Calculations on Zn₂InPN₄ in I4̄ with DFT (PBEsol) yield a mean electron effective mass of 0.24 electron masses.
Calculations on C₆H₄ClN₃ in Fdd2 with rVV10 yield a mean electron effective mass of 2.16 electron masses.